{"compound": "bridged organosilica glass (SiCOH) with 25% CH₂ and 75% O bridges (simulated as Si₃₂C₁₆O₄₈H₃₂)", "system": "reaction Si-C + CH3OH → Si-OCH3 + H-C of one molecule with one Si-C bond, at one 1.84 Å bond picked for a low product, with the attacked Si bonded to 3 O and 1 C, and the leaving C to 2 H and 2 Si at angles of 106°, 111° and 117° to the bond, in the product", "method": "r2SCAN+rVV10", "remark": "the glass is a bond-switching model", "net atomic charge on the attacked Si (Bader) [e]": 3.25, "Bader charge q(C) of the leaving atom [e]": -0.77, "Bader charge of the oxygen from the molecule [e]": -1.41, "net atomic charge of the transferred H from Bader analysis [e]": 0.05}
{"compound": "silicon-rich hydrogenated amorphous silicon nitride (SiN:H) with 13% H (modelled as Si52N56H16)", "system": "reaction Si-H + NH3 → Si-NH2 + H2 of one molecule with one Si-H bond, at one 1.49 Å bond picked as typical, with the attacked Si bonded to 1 H, 2 N and 1 Si, and the leaving H to 1 Si, in the product", "method": "r2SCAN+rVV10", "remark": "the glass is a bond-switching model", "net atomic charge on the attacked Si (Bader) [e]": 2.44, "Bader charge of the nitrogen from the molecule [e]": -1.60}